At the transition-state theory on r²SCAN+rVV10 (no better than guessing on published processes) level, the initial uptake of tricarbonyl(trimethylenemethane)ruthenium after the inhibitor bis(dimethylamino)dimethylsilane (100 Pa; a full layer wherever it stays) on clean Ru(0001) slab versus a β-Si3N4(0001) slab with mixed termination (6.0 OH + 6.0 NH per nm²) (precursor gas at 10 Pa) (remark: this method missed its lab check on sticking probabilities; first steps on ideal surfaces, not a film's selectivity; the slab has a lower form; this approach missed its lab check on selectivity; uptake on Ru(0001) may be too high; uptake on hydroxylated Si3N4 may be too high) shows a decades of uptake selectivity, Ru(0001) over hydroxylated Si3N4, at 150 °C of 15.0, a decades of uptake selectivity, Ru(0001) over hydroxylated Si3N4, at 250 °C of 12.0 and a decades of uptake selectivity, Ru(0001) over hydroxylated Si3N4, at 350 °C of 10.0.